First-principles data

When the (10-10) surface of Ti2AlC MAX phase [#194] (13.3 Å thin film) is calculated with DFT (PBE), the E_surf is 2.58 J/m2.
When the (0 1 0) surface of InGa2P3 [#44] (17.7 Å thin film) is calculated with optB88-vdW (remark: doubtful: it includes the strain energy of another functional's geometry), the E_surf is 0.90 J/m2.
When the (0001) surface of GaP [R-3m] (12.9 Å film) is calculated with PET-OMAD-S (machine-learned potential), the E_surf is 1.20 J/m2. Experimentally, GaP (zinc-blende, F-43m) has a surface energy of 1.9 J/m² ((110) face).
When the (110) surface of Y2ScInN4 [P4mm] (7.1 Å film) is calculated with PET-OMat-S (machine-learned potential), the E_surf is 0.86 J/m2.
We ran MACE-MPA-0 (machine-learned potential) on the (0 0 1) surface of NaCl-type SnSe (9.0 Å thin film) and found that its E_surf is 0.24 J/m2.
When the (100) surface of TiVO4 [P-421m] (4.6 Å film) is calculated with DFT (PBEsol), the E_surf is 0.82 J/m2.
We ran PBEsol+D3(BJ) on the (1 1 0) surface of fluorite-type Al2Cu (8.1 Å thin film) (remark: doubtful: it includes the strain energy of another functional's geometry) and found that its E_surf is 1.93 J/m2.
We ran MACE-MPA-0 (machine-learned potential) on the (1 1 0) surface of B1 CeS (5.9 Å thin film) and found that its E_surf is 1.07 J/m2.